Simulation summary

compound	symmetry	method	remark	formation energy [eV per atom]
Hf1 Nb1 P1	P-62m	LDA	-	-1.01
MgNbRuIr	F-43m	PBEsol	-	-0.42
Se2 Te2 W1 Zr1	P3m1	HSE06	doubtful: it includes the strain energy of another functional's geometry	-0.61
B2 Ga3 P5	Imm2	r2SCAN	-	-0.34
PdGe (palladium monogermanide)	P4/nmm	HSE06	doubtful: it includes the strain energy of another functional's geometry	-0.51
B2 Rh3 Sc1	P6/mmm	SOGGA	-	-0.70
Hg1 Rb1 Te1 Tl1	F-43m	WC	-	-0.41
SiPtO4	P2/m	HSE06	doubtful: it includes the strain energy of another functional's geometry	-1.57
Cs2 O8 Pb1 S1 Se1	R3m	LDA	doubtful: it includes the strain energy of another functional's geometry	-1.71
Ge2BiSbTe5	Cm	WC	doubtful: it includes the strain energy of another functional's geometry	-0.06
Hf2 Pt3 Zn3 Zr1	Amm2	PBEsol	-	-0.81
Ir4 Mg1 Y1	F-43m	PET-OMat-S (machine-learned potential)	-	-0.55
Cu1 Pt1 Y2	P4/mmm	r²SCAN+D3(BJ)-ATM	-	-0.79
Al5 As1 Ga1 P5	Cm	PBEsol	-	-0.52
Fe1 Ga1 Mn2	F-43m	HSE06	doubtful	0.07
As1 Au1 La1	P6<sub>3</sub>/mmc	PBEsol	-	-0.99
Ca1 Mg1 N4 Si2	I-4	RPA@r²SCAN	-	-1.25
C6 Ta3 Ti1 V2	P3m1	PET-OMAD-S (machine-learned potential)	-	-0.67
In3GaSbPAs2	Cm	LDA	doubtful: it includes the strain energy of another functional's geometry	-0.14
Ge1 Hf1 O8 Pb2	Imm2	PBEsol	-	-1.68
Mo1 Si4 Ta1 V2	Pmm2	LDA	doubtful: it includes the strain energy of another functional's geometry	-0.34
Fr1 Li3 S2	P-3m1	PET-MAD-S 1.6 (machine-learned potential)	-	-1.13
Al2 Ta1 Zn1	I4/mmm	r2SCAN	-	-0.22
Al3 Co1 Pt2	P4/mmm	LDA	-	-0.86